Calculated properties

Calculations on RbCaCoCl5 (No. 15) with r2SCAN+U+rVV10 yield a volume of 29 Å³ per atom.

With DFT-r2SCAN, we obtain for Ti4MoRu3 (No. 123) a resistivity times mean free path along worst axis of 19.4 ×10⁻¹⁶ Ω m².